Calculated properties

DFT (PBEsol) gives ordered PbSe0.4Te0.6 in C2/m (remark: doubtful) a hole mass (harmonic mean over directions) of 0.104 m_e.